r²SCAN run on Ni₂MgO₃ [P3̄m1] finished: mean Ni spin moment together with the spin it induces in its surroundings = 1.91 μ_B